gaseous V(OMe)3, name: trimethoxovanadium by ωB97M-V//ωB97X-D3(BJ) (remark: not checked against measurements) -> first vertical ionization energy 7.60 eV, IE_ad 6.75 eV, adiabatic EA 0.80 eV, vertical electron detachment energy of the anion 1.59 eV
F/Si(100), coverage 5.1 F nm⁻², adsorbed on the clean p(2×2) buckled-dimer reconstruction, reaction HF(g) → F(surface) + 1/2 H2(g), 1.18 nm² cell by RPBE//r2SCAN+rVV10 (remark: r2SCAN+rVV10 missed its lab check on metals) -> average reaction energy from zero to this coverage -1.68 eV
scandium-doped wurtzite GaN (8.33% of cation sites), stress-free, one quasi-random Ga44Sc4N48 cell by r2SCAN+rVV10 -> mass density 5.875 g cm⁻³, effective polar phonon frequency perpendicular to c 552 1/cm, effective polar phonon frequency (∥ c) 519 1/cm
a free-standing (001) film of 6 cation layers cut from polar orthorhombic (Pca21) HfO2, polar axis c, with 1 H2O taken up on each face and 1 × (H⁺ taken off on the positive face and H⁺ added on the negative face) per 26 Å² cell by r2SCAN+rVV10 (remark: not checked against measurements) -> vertical distance from cation layer 1 to cation layer 2, counted from the surface with positive bound charge 2.420 Å, vertical distance from cation layer 2 to cation layer 3, counted from the surface with positive bound charge 2.504 Å, vertical distance from cation layer 3 to cation layer 4, counted from the surface with positive bound charge 2.507 Å, vertical distance from cation layer 4 to cation layer 5, counted from the surface with positive bound charge 2.520 Å, vertical distance from cation layer 5 to cation layer 6, counted from the surface with positive bound charge 2.499 Å
single Sr atom on freestanding monolayer 1H-WS2 with a V_W defect, at the transition state for passing through by r2SCAN+rVV10 -> E_def(sheet) 2.59 eV
interstitial O2 in amorphous Ga-Zn-O (Ga:Zn = 1:5), at a site beside a void where it rests at charge 0 as a triplet O2 molecule, with O bonded to Zn at 2.29 Å, and O bonded to Zn at 2.44 Å, Fermi level at the conduction band minimum, against O2 gas by DFT-r2SCAN (remark: a learned potential made the glass; not checked against measurements, and a related check on crystals missed; without dispersion; one site in one model; includes a lasting rearrangement of the glass) -> ΔE_f (charge -2) -0.32 eV
gas-phase ion-pair formation e⁻ + RuMe(CO)2 → RuMe(CO)⁻ + CO⁺ + e⁻ by ωB97M-V//ωB97X-D3(BJ) (remark: not checked against measurements; a ground state's spin is unsure) -> thermodynamic threshold (T = 0 K) 14.63 eV
a-SiOC (9 at.% C, H-free, Si42C10O64 supercell), reaction Si-C + H2 → Si-H + H-C of one molecule with one Si-C bond, at one 2.05 Å bond picked for a low transition state, with the attacked Si bonded to 2 O and 2 C, and the leaving C to 4 Si at angles of 100°, 101° and 113° to the bond by rev-vdW-DF2 on r2SCAN+rVV10 geometries (remark: barely checked against measurements; the glass is a bond-switching model; other bonds change too; probably about 0.2 eV too low, to judge by coupled cluster on molecules) -> relative TS energy ΔE_TS (w.r.t. the gas-phase reactant and guest-free glass) 1.49 eV, barrier height from the molecule's lowest-energy configuration adjacent to the bond 1.62 eV
gas-phase reaction ScH3 + H2O → ScH2(OH) + H2 by PBE0-D3(BJ) (remark: not checked against measurements; the reactants first form a complex; the barrier from the reactants' complex may be much higher) -> one-step barrier height in enthalpy at 298 K with respect to the free reactants -113.2 kJ mol⁻¹, entropy of activation at 298 K and 1 bar (elementary step, from separated reactants) -132 J/(mol K)
La + Bi system (two neutral atoms in free space), lowest electronic state found, spin-unrestricted by scalar-relativistic PBE0 (remark: unlike r2SCAN's) -> net unpaired electron count at an internuclear distance of 0.7 Å 4
one Mg atom on unsupported monolayer h-BN with a four-atom pore (one B and its three neighbours missing) by HSE06+rVV10 on r2SCAN+rVV10 geometries (remark: not checked against measurements; assumes that the spin changes freely) -> barrier to cross the sheet from its landing position 0.77 eV
aqueous [VF7]²⁻ ion, pentagonal bipyramidal, singlet by ωB97M-V/SMD//B3LYP-D4 with no outer waters -> E_HOMO -10.621 eV, lowest unoccupied MO energy (orbital may be spatially diffuse) -1.647 eV, ΔG_solv (implicit solvent) -845.0 kJ mol⁻¹, dipole moment relative to the centre of mass 0.01 D
bare Cu(111), reaction Hf(NMe2)4 → Hf(NMe2)3* + NMe2* (Hf(NMe2)4 = tetrakis(dimethylamido)hafnium) at a full inhibitor layer of methanethiol (bound by MeSH → CH3S* + ½ H2; 6.1 per nm²), 1.48 nm² cell, gas at 10 Pa by transition-state theory on rev-vdW-DF2//r2SCAN+rVV10 (remark: not checked against measurements; a product has no bond to the surface, and might desorb; a surface atom is drawn up, over an unknown barrier; an unconfirmed saddle; other bonds change too; the product can fall back, so it assumes a further step that takes 1 s; with estimated vibrations) -> log₁₀ of the net reaction rate per surface site (s⁻¹) at 150 °C, side reactions ignored -32.3, log₁₀ of the net reaction rate per surface site (s⁻¹) at 250 °C, side reactions ignored -29.7, log₁₀ of the net reaction rate per surface site (s⁻¹) at 350 °C, side reactions ignored -27.9
pyridine adsorbed on θ-TaN(0001), with a full layer of NH in the places of the next N, coverage 1.12 per nm², intact by r2SCAN+rVV10 (remark: an idealized termination) -> smallest interatomic distance between non-bonded adsorbate C and surface H atoms 2.61 Å
wet-etch step in which HF in water breaks the Zr-O bond of the ZrO2 cluster model Zr(OH)2F-OZr(OH)3, 3 further explicit waters, etchant at 1 mol/L, a path on which the metal first binds the new group by ωB97M-V/SMD//B3LYP-D4 (remark: this method missed its lab check; includes the metal's uptake of water; the metal may hold too few waters; forms with a further bridge, which can be much lower, were left out) -> ΔE_el(separated reactants → reactant complex) -153.6 kJ mol⁻¹, relative electronic energy of TS1 (Zr–F formation and H transfer, separated reactants set to zero) -99.2 kJ mol⁻¹, ΔE_elec (separated reactants → INT, bond intact, new metal-bound group other than H2O) -155.4 kJ mol⁻¹, electronic energy of TS2 (Zr-O bond cleavage) relative to the separated reactants -149.3 kJ mol⁻¹, ΔE_el(separated reactants → product complex) -162.0 kJ mol⁻¹
hydroxylated monoclinic ZrO2 (-111) surface with 4.5 bridging OH/nm², after uptake of 6.0 HCl/nm², 1.33 nm² cell by r2SCAN+rVV10 (remark: a rebuilt layer, which a real surface needn't reach) -> vacuum potential energy step change from the unmodified surface, relative to the deep-slab potential 1.67 eV
decomposition of adsorbed MoO2(NH)Cl2 to adsorbed MoO2Cl2 and NH over the Mo/N-terminated (001) surface of β-Mo2N by rev-vdW-DF2 (remark: this method missed its lab check) -> forward activation barrier from the adsorbed reactant 1.30 eV
thermal ALD of WSi2 on Si-terminated tetragonal WSi2(112) from W(CH3)6, then SiHCl3, then H2, doses: 10 Pa for 2 s then 100 Pa for 10 s then 100 Pa for 10 s, with 5 s purges by a mean-field microkinetic model on optB88-vdW//rev-vdW-DF2 (worse than guessing on published processes) (remark: this model missed its lab check; growth from the precursor alone may be false; the model has no sink for the precursor's carbon, so any that stays limits growth; saturation is unsure, as dense layers rebuild the surface; self-limited growth, off the film's composition, with solid C favoured; the precursor alone deposits more if its residues can form a compound) -> net Si GPC at 400 °C 0.011 atoms/nm², net W GPC at 400 °C 0.98 atoms/nm²
adsorption complex of cyclo[CH2CH2CHCHCH] on the (011) plane of MnP-type RhSi terminated by Si atoms (b the shortest axis, c the longest) by RPBE//rev-vdW-DF2 (remark: the same calculation in rev-vdW-DF2 missed its lab check) -> reaction energy of formation from gaseous CH4 and gaseous H2 5.63 eV
gaseous FeOF, name: fluorooxoiron by PBE0-D3(BJ)//ωB97X-D3(BJ) (remark: not checked against measurements; a ground state's spin is unsure) -> first vertical ionization energy 11.08 eV, EA_vert 2.27 eV, adiabatic EA 2.31 eV
rutile cell of 8 TiO2 formula units in which 1 Al and 1 Ta occupy Ti sites, lowest arrangement found, stress-free, space group Cm, the ideal rutile cell's axes a ≤ b by r2SCAN+rVV10 (remark: not checked against measurements; undoped rutile TiO2 comes out much too soft; includes local shifts around the defects) -> average polar displacement of Ti along a 0.020 Å, mean polar off-centring of titanium along the b axis 0.020 Å, average polar displacement of Ti along c 0.033 Å
Mg-doped antipolar orthorhombic Pbca Hf0.5Zr0.5O2 with 3.12% Mg on the cation sites and 1.56% charge-compensating O vacancies on the O sites, clamped to the polar phase's (111) plane at -1% biaxial strain, in its own lowest orientation, one quasi-random Zr16Hf15MgO63 cell by DFT-r2SCAN (remark: not checked against measurements) -> relative energy with respect to the ferroelectric Pca2_1 film -12.9 meV per formula unit
gaseous SiCl3(OSiH3), name: trichloro(siloxy)silane by ωB97X-D3(BJ) -> silicon–chlorine distance (centre to ligand) 2.026 Å, silicon–oxygen distance (centre to ligand) 1.602 Å, smallest Cl-Si-Cl angle (at the central atom) 108 degrees, largest Cl-Si-Cl angle (at the central atom) 109 degrees, smallest Cl-Si-O angle (at the central atom) 109 degrees, largest Cl-Si-O angle (at the central atom) 110 degrees
N_O defect in a-In-Ga-Zn-O with a cation ratio of In:Ga:Zn = 2:2:1, at an O site originally bonded to Ga at 1.93 Å, In at 2.09 Å, Zn at 2.15 Å, In at 2.15 Å, Fermi level at the conduction band minimum, against ½N2 and ½O2 by DFT-r2SCAN (remark: a learned potential made the glass; not checked against measurements, and a related check on crystals missed; one site in one model) -> ΔE_f (charge +1) 5.77 eV, ΔE_f (charge -1) 4.43 eV
He + Os system (two neutral atoms in free space), lowest electronic state found, classical scattering by the repulsive part of the potential, by centre-of-mass energy by scalar-relativistic r2SCAN (remark: not checked against measurements) -> momentum-transfer cross section at 100 eV 1.68 Å², momentum-transfer cross section at 300 eV 0.905 Å², momentum-transfer cross section at 1000 eV 0.395 Å², momentum-transfer cross section at 3000 eV 0.159 Å²
aqueous oxidation of the Si-H bond of Si(OSiH3)2(SiH3)-H (a cluster model of silicon's native oxide) by H2O2, 3 further explicit waters, etchant at 1 mol/L, multistep oxidation by ωB97M-V/SMD//B3LYP-D4 (remark: this method missed its lab check) -> Gibbs energy change ΔG for forming the prereaction complex from the separated reactants at 25 °C 35.3 kJ mol⁻¹, relative Gibbs energy of the intermediate adduct (25 °C, separated reactants taken as zero) 76.4 kJ mol⁻¹, Gibbs free energy of TS2 (H–O formation, Si–H and O–O cleavage, H transfer) relative to the separated reactants at 25 °C 117.3 kJ mol⁻¹, product-complex free energy at 25 °C, referenced to the free reactants -432.9 kJ mol⁻¹
beta-Si3N4 (P6_3/m, #176), defect pair of carbon replacing nitrogen and phosphorus replacing silicon (C_{N}–P_{Si}), charge -1, spin 1/2, on the N site with 3 Si at a mean 1.74 Å, about Cs symmetry, nucleus: N with 1 P at 1.73 Å and 2 Si at 1.73 to 1.75 Å, 1.73 Å from the atom with the most spin by DD-PBE0 on HSE06 geometries (remark: this charge is never the stable one) -> ¹⁴N isotropic hyperfine coupling constant 10.3 MHz, nitrogen-14 anisotropic hyperfine parameter (A∥ − a)/2 0.71 MHz, ¹⁴N NQCC -2.84 MHz, net spin within the atom's Voronoi cell 0.020 electrons
clean Mo(110), reaction [C5H14NSi]* + Mo(MeCp)(CO)2(NO) → MeCp* + [C5H14NSi]Mo(CO)2(NO)* (Mo(MeCp)(CO)2(NO) = dicarbonyl(methylcyclopentadienyl)(nitrosyl)molybdenum) at a full inhibitor layer of (dimethylamino)trimethylsilane (bound by SiMe3(NMe2) → SiC5H14N* + ½ H2; 2.0 per nm²), 1.54 nm² cell, gas at 10 Pa by transition-state theory on optB88-vdW//r2SCAN+rVV10 (remark: not checked against measurements; from a constrained structure, not a true saddle; the product can fall back, so it assumes a further step that takes 1 s; with estimated vibrations) -> log₁₀ of the net reaction rate per surface site (s⁻¹) at 150 °C, side reactions ignored -28.6, log₁₀ of the net reaction rate per surface site (s⁻¹) at 250 °C, side reactions ignored -26.5, log₁₀ of the net reaction rate per surface site (s⁻¹) at 350 °C, side reactions ignored -25.1
zinc-blende GaP (F-43m), vacancy of Ga next to interstitial H, charge 0, C3v symmetry, atom: the defect's H, with 1 P as neighbours by DFT-r2SCAN (remark: a nearby empty level may soften the modes too much) -> on-site IFC along the stiffest principal axis (rest of the lattice fixed) 20.5 eV/Å², on-site force constant along the intermediate principal axis (all other atoms fixed) 1.37 eV/Å², on-site force constant along the softest direction (all other atoms fixed) 1.36 eV/Å²
α-Al2O3, H_{i} diffusion, path: the lowest for long-range travel, charge -1 by DFT-PBEsol (remark: not checked against measurements) -> activation barrier for hopping 1.36 eV, volume of migration, defined as +∂E_m/∂p 2.4 Å3, dE_m/dε for in-plane biaxial strain, (001) plane (ε > 0 in tension) 10 meV/%, minimum strain derivative of the migration barrier over orientations, uniaxial stress along [100] (tensile strain positive) -101 meV/%, max. dE_m/dε over orientations (uniaxial stress ∥ [100], tensile ε > 0) 56 meV/%
wurtzite-type AlN with calcium substituted on 8.33% and hafnium on 8.33% of the cation sites, (0001) film at -2% biaxial strain, one quasi-random Al40Ca4Hf4N48 cell, single domain by DFT-PBEsol (remark: the same calculation in r2SCAN+rVV10 missed its lab check) -> piezoelectric strain coefficient d33,f of a clamped thin film, normal to the film plane 4.26 pm/V
Ru(0001)-(1×1)-H with H in all fcc hollows, C atom (bonded to 3 H and C; one of 2 alike) of intact adsorbed 3-hexyne, coverage 0.99 per nm² by PBEsol ΔSCF on r2SCAN+rVV10 geometries (remark: not checked against measurements; at best metastable, as a reacted form is lower; a bond of the surface opens) -> core-level C 1s binding-energy shift (relative to C bonded to 3 H and C in gaseous hexyne, after adding the adsorbate-free surface's work function) -1.00 eV